Calculated properties

1. Al2CdAu5 in #71: r2SCAN electronic DOS at the Fermi energy 0.30 per eV per atom